First-principles data

Mg3Zn3SSe5 (No. 8), +1.5% isotropic strain within the (001) plane by PET-OMAD-S (machine-learned potential) → energy difference ΔE with respect to the unstrained lattice 3.268 meV/atom, ⟨σ∥⟩ (tension positive) 1.437 GPa
Sc4AlGaN6 (No. 5), constrained to the Sc4AlInN6 lattice by HSE03 → calculated lowest direct band-gap energy E_dir 2.528 eV
GaAlAsSb (No. 25), constrained to the GaAlPSb lattice by DFT-HSE06 → calculated bandgap 0.99 eV
K4AgAuP2 (C2/m), C2/m order with 33% unlike pairs by PET-MAD-S 1.6 (machine-learned potential) → mean atomic volume 27.9 Å³ per atom
wurtz-stannite Li2CdSnS4, +1.2% isotropic strain within the (001) plane by DFT-PBEsol → static dielectric constant κ 8.1
Ga2InP3 (P3m1), -2.25% biaxial strain in the (0001) plane, other dimensions held by GW (G0W0@PBE) → calculated bandgap 1.73 eV
BeFeCo2 (P4/mmm) by PET-OMat-S (machine-learned potential) (remark: without LO-TO splitting) → ω_max(Γ) 420 cm⁻¹
antifluorite K2Se (Fm-3m) by DFT (LDA) → bulk modulus 21 GPa